{"formula": "Ag2Zn3Ga2", "sg": "C2/m", "xc": "TM", "density of states within about 0.2 eV of the Fermi level [states/eV per atom]": 0.291}
{"formula": "SnAu2Ba(11-20) surface", "sg": "No. 166", "case": "d_slab = 11.9 Å", "xc": "rMS-RPBEl", "density of states within about 0.2 eV of the Fermi level [states/eV per atom]": 0.436}